r²SCAN+rVV10 with PBEsol's Born charges and ε∞ predicts that a periodic (001) heterostructure of rutile-structured TiO₂ and GeO₂ (3 and 3 cation planes in turn, stress-free, space group Amm2, the ideal rutile cell's axes a ≤ b, single domain at 0 K and fixed strain) (remark: this method missed its lab check; the cell is polar, so this may be a frozen ferroelectric's response; undoped rutile TiO2 comes out much too soft) has a mean zero-frequency dielectric permittivity ε(0) of 41.2, an out-of-plane static dielectric constant of 25.4, an ε_a(0) of 49.1, a static relative permittivity along the b axis of 49.1 and a total (ionic + electronic) dielectric constant in the c direction of 25.4.
r2SCAN predicts that substitutional vanadium on the Al site in sapphire (Al₂O₃) (q = +2) has an O Bader charge averaged over 3 atoms located 1.8 Å from the center of the defect of -1.30 e, an O Bader charge averaged over 3 atoms located 2.0 Å from the center of the defect of -1.50 e, an Al Bader charge (one atom, 2.7 Å from the defect center) of 2.51 e, an Al Bader charge averaged over 3 atoms located 2.9 Å from the center of the defect of 2.51 e, an O Bader charge averaged over 3 atoms located 3.2 Å from the center of the defect of -1.67 e and an Al Bader charge averaged over 2 atoms located 3.3 Å from the center of the defect of 2.51 e.
rev-vdW-DF2 predicts that CH₃CH₂CH₂(ads) → CH₃CHCH₂(ads) + H(ads) on the Rh(111) surface (remark: this method missed its lab check) has a forward activation barrier from the adsorbed reactant of 0.27 eV.
r²SCAN on r²SCAN+rVV10 geometries gives the reaction Si-Si + NH3 → Si-NH2 + H-Si of one molecule with one Si-Si bond in a-SiOₓ (x = 1.5, Si₄₄O₆₆ model) (for one 2.33 Å bond taken as typical, between an attacked Si with 3 O and 1 Si nearest neighbours and a leaving Si with 1 O and 3 Si at 104°, 108° and 114° to the bond) (remark: barely checked against measurements; the glass is a bond-switching model; other bonds change too; probably about 0.2 eV too low, to judge by coupled cluster on molecules; the highest of 2 saddles; includes the molecule's move from another atom, where it may react more easily) an activation barrier ΔE‡ referenced to the molecule's most stable precursor state at the bond of 2.70 eV.